| Crystal | Space group | Theory | Result |
|---|---|---|---|
| chalcopyrite BeGeP2 | - | r2SCAN | density 3.41 g/cm^3; formation energy with respect to competing phases -41 meV per atom; cohesive energy 3.95 eV per atom |
| IrSn2 | No. 64 | r2SCAN | density 11.54 g/cm^3; formation energy with respect to competing phases 26 meV per atom; cohesive energy 4.82 eV per atom; DOS at EF 0.28 per eV per atom |